Calculated properties

Q: What does DFT-HSE06 give for V_N in a TiN(111)/m-HfO2(001)/TiN(111) stack (1.1 Å inside the electrode from interface 1, at a site bonded to 6 Ti, 6.3×10¹³ per cm²) (remark: one site in one model; only its sign was checked against measurements)?
A: The shift in electron barrier height (positive if the EWF increases) is 0.02 eV.

Task: estimate the LAK result for La_Hf in an MIM capacitor (monoclinic HfO2(010) dielectric, W(110) electrodes, 5.6 extra O/nm²) (2.7 Å from the electrode's outer plane at interface 1, at a site bonded to 6 O, 9.4×10¹³ per cm²) (remark: one site in one model; another form of the defect shifts it differently; only its sign was checked against measurements).
Answer: shift in electron barrier height (positive if the EWF increases) 0.27 eV

Q: What does DFT-PBEsol give for an O vacancy in a stack of amorphous Al2O3 between Mo(110) electrodes (3.3 Å from the electrode's outer plane at interface 2, in the amorphous Al2O3, at a site bonded to 3 Al, 8.9×10¹³ per cm²) (remark: one site in one model; includes a wider rearrangement of the stack; another form of the defect shifts it differently; only its sign was checked against measurements)?
A: The shift in electron barrier height (positive if the EWF increases) is -0.56 eV.

Task: estimate the DFT-r2SCAN result for interstitial hydrogen in an a-HfO2 stack contacted on both sides by TaN(001) electrodes, with an O excess of 4.8 nm⁻² (1.8 Å from the electrode's outer plane at interface 1, 8.0×10¹³ per cm²) (remark: one site in one model; only its sign was checked against measurements).
Answer: shift in electron barrier height (positive if the EWF increases) 0.06 eV

Q: What does DFT-HSE06 give for the Al_Ti substitution in the TiN(001)/amorphous Al2O3/TiN(001) sandwich (in the electrode's outer plane at interface 1, at a site bonded to 5 N + 1 O, 8.6×10¹³ per cm²) (remark: one site in one model; only its sign was checked against measurements)?
A: The shift in electron barrier height (positive if the EWF increases) is -0.05 eV.

Task: estimate the LAK result for TiN(001)/m-ZrO2(010)/TiN(001) stack with 5.5 excess O nm⁻² and an interstitial C (1.3 Å from the electrode's outer plane at interface 1, 9.2×10¹³ per cm²) (remark: one site in one model; another form of the defect shifts it differently; only its sign was checked against measurements).
Answer: shift in electron barrier height (positive if the EWF increases) -0.25 eV

Q: What does DFT-HSE06 give for a vacant O site in a metal–insulator–metal structure of orthorhombic Hf0.5Zr0.5O2 and (111)-oriented TiN electrodes with 5.6 extra O atoms per square nanometer (3.8 Å from the electrode's outer plane at interface 2, in the orthorhombic Hf0.5Zr0.5O2, at a site bonded to 1 Hf + 2 Zr, 6.3×10¹³ per cm²) (remark: one site in one model; includes a false magnetism of the electrode; only its sign was checked against measurements)?
A: The shift in electron barrier height (positive if the EWF increases) is 0.03 eV.

Q: What does DFT-PBEsol give for O interstitial in an electrode/dielectric/electrode stack of (010)-oriented monoclinic HfO2 between Pt(111) (1.9 Å from the electrode's outer plane at interface 2, 9.4×10¹³ per cm²) (remark: one site in one model; only its sign was checked against measurements)?
A: The shift in electron barrier height (positive if the EWF increases) is 0.18 eV.